| compound | symmetry | system | functional | formation energy from the elements [eV atom⁻¹] |
|---|---|---|---|---|
| ScFe4Si2 | Pnnm | no spin | r2SCAN | -0.1 |
| Sn<sub>2</sub>C | I4<sub>1</sub>/amd, no. 141 | - | r2SCAN | 0.9 |